Computed values

[LDA (VWN)] ordered Cd0.75Zn0.25O (C2/m, no. 12) (remark: doubtful: it includes the strain energy of another functional's geometry): total-energy difference E − E(ordered C2/m) = -0.014 meV atom⁻¹
[optB88-vdW] ordered Mg0.5Zn0.5Se (P-4m2, no. 115): mean atomic volume = 25.5 Å³/atom